DFT results

Crystal, Symmetry, Case, Method, Remark, "Initial-state B 1s BE shift vs. the perfect crystal (avg. of 6 atoms, 2.5 Å from defect center) [eV]", "B 1s XPS binding energy shift from the pristine host (initial-state approximation, one atom 3.6 Å away from the defect center) [eV]"
h-BN, P6_3/mmc, "C_B, experimental lattice constants, q = +1", r2SCAN, "such values missed their lab check, which had only other elements", 1.43, 0.52